Simulation summary

When Cr2 Ni1 O6 Sc1 (R3) is calculated with DFT (PBEsol) (remark: not the ground state), the formation energy is -2.1 eV per atom. When F2 O6 P2 Si1 (P-3) is calculated with PBEsol+D3 (remark: doubtful: it includes the strain energy of another functional's geometry), the formation energy is -2.5 eV per atom. We ran HSE06 hybrid DFT on Mg8Pt4Pd2ZnCu (P2/m) and found that its formation energy is -0.8 eV per atom. When TiGa12 (Im-3) is calculated with DFT (PBEsol), the formation energy is -0.1 eV per atom.